DFT results

Tungsten substituting for scandium in B2 ScCu (Pm-3m, cubic) (1/16 substitution) was studied in GGA-PBE, where its lattice parameter a equals 3.242 Å, its average bond length at the dopant site (8 nearest neighbors) equals 2.676 Å and its volume change per atom equals -1.490 %. rhombohedral PbSnI6 (lead tin iodide) (R3, rhombohedral) was studied in MACE-MPA-0+D3(BJ) (machine-learned potential), where its incompressibility equals 12 GPa. A sheet of TiCrCl6 (C2) (1 layer) was studied in rev-vdW-DF2, where its electron affinity (EA) equals 5.32 eV. Within GGA-PBE, tetragonal C1 Hf1 N2 Ti2 (I4/mmm, tetragonal) is found to have a lowest optical-branch frequency at the BZ center (negative for an imaginary mode) of 182.2 1/cm. A neutral N interstitial in NbC (I4/mmm) (under +1.6% of biaxial strain in the (001) plane, 32-atom cell, C-rich) was studied in GGA-PBE (remark: doubtful: it includes the strain energy of another functional's geometry), where its formation enthalpy equals 3.43 eV. Within GGA-PBE, selenium substituting for oxygen (site 1 of 8) in monoclinic MgZnO2 (magnesium zinc oxide) (Cm, monoclinic) (1/16 substitution) is found to have a substitutional energy of 4.12 eV. Within MS2, the (001) surface of scheelite-type RbTcO4 (I41/a) (9.8 Å film) (remark: doubtful: it includes the strain energy of another functional's geometry) is found to have a surface energy σ of 0.14 J m⁻². Within GGA-PBEsol, an atomically thin sheet of monoclinic Pd1 Pt1 S2 Se2 (Pc, monoclinic) (thickness 1 layer) is found to have an ionization potential of 5.31 eV. Within GGA-PBE, monoclinic Sb4 Se1 Te5 (Cm, monoclinic) is found to have a formation energy per atom of -0.14 eV/atom. Within GGA-PBE, CsPbIBr2 (P4/mmm) is found to have a directionally averaged hole effective mass (harmonic mean) of 0.171 m0. Within r2SCAN meta-GGA, the neutral nitrogen vacancy (next to 6 Ti) in trigonal HfTi2N3 (hafnium titanium nitride) (P-3m1, trigonal) (24 atoms/cell) is found to have an average outward relaxation of the first-neighbor shell around the defect of 0.067 Å and a largest displacement of a host atom of 0.067 Å. Within GGA-PBEsol, fluorine substituting for oxygen (next to 1 Si and 2 Ti) in orthorhombic O4 Si1 Ti1 (Cmmm, orthorhombic) (with 6.25% fluorine) (remark: doubtful) is found to have a computed maximum gap around the Fermi energy of 1.042 eV. Within PBE+D3(BJ), niobium substituting for tin (site 3 of 3) in monoclinic Sn3PtSe8 (tin platinum selenide) (P2/m, monoclinic) (1/6 substitution) is found to have a lattice parameter a of 6.627 Å, a lattice parameter b of 3.831 Å, a lattice parameter c of 11.12 Å, an average bond length at the dopant site (6 nearest neighbors) of 2.602 Å and a volume change per atom of -2.051 %. Within r2SCAN meta-GGA, a neutral Ga-on-Sb antisite (site 7 of 7) in Ga4Al3Sb7 (R3m) (42-atom cell) is found to have a computed E_LUMO − E_HOMO of 0.000 eV. Within GGA-PBEsol, the (100) face of tetragonal MgZn4S5 (magnesium zinc sulfide) (I-4, tetragonal) (4.3 Å thin film) is found to have a mean nearest-neighbour distance of 2.223 Å, a film thickness measured between the outermost atomic centers of 3.576 Å and a separation of the closest pair of atoms of 2.164 Å. Within rigid-ion Morse (force field), orthorhombic Ba1 O6 Sn1 Sr1 Ti1 (Pmm2, orthorhombic) (remark: doubtful) is found to have an incompressibility of 160 GPa. Within GGA-PBE, rhombohedral CoNiO3 (cobalt nickel oxide) (R3c, rhombohedral) is found to have a total magnetic moment per atom of 0.20 μ_B/atom. A (11-20)-oriented slab of C1 Si3 (thickness t ≈ 8 Å) was studied in r2SCAN meta-GGA, where its N(E) within ~0.2 eV of EF equals 0.262 states/eV per atom. tetragonal O4 Si1 Th1(110) surface (I4_1/amd, tetragonal) (12.6 Å thin film) was studied in HSEsol, where its computed band-gap energy equals 5.83 eV. Within GGA-PBEsol, h-TiAl2(010) surface (12.1 Å thin film) is found to have a mean nearest-neighbour distance of 2.707 Å, a film thickness measured between the outermost atomic centers of 10.25 Å and a separation of the closest pair of atoms of 2.662 Å. Within DFT-LDA, 3R-NbSe2 (R3m) (remark: doubtful: it includes the strain energy of another functional's geometry) is found to have a formation energy per atom of -0.89 eV/atom. Gallium substituting for germanium in orthorhombic Ge1 Hf1 Si1 Ti1 (Pmmm, orthorhombic) (with 25% gallium) was studied in GGA-PBEsol, where its N(E) within ~0.4 eV of EF equals 0.561 states/eV per atom. An atomically thin sheet of 1T-HfS2 (N = 3 layers) was studied in HSE06@PBE, where its computed Eg^dir equals 2.975 eV. The neutral oxygen vacancy (next to 3 Si and 1 Zn) in monoclinic O3 Si1 Zn1 (C2/m, monoclinic) (30-atom cell, chemical potentials of the pure elements) was studied in GGA-PBEsol, where its formation enthalpy equals 5.70 eV.